Calculated properties

a-Si–La–Al–O–N (31.8 at.% Si, 4.4 at.% La, 4 at.% Al, 26.9 at.% O and 32.9 at.% N); r²SCAN (remark: a learned potential made the glass); static dielectric constant 9.583